Calculated properties

When Ni$_{3}$CuBi$_{2}$ in P$\bar{6}$m2, #187 (same cell size and shape as Ni$_{3}$CuIn$_{2}$) is calculated with LDA, the near-Fermi-level density of states (DOS, window half-width ≈ 0.2 eV) is 0.535 states/eV per atom.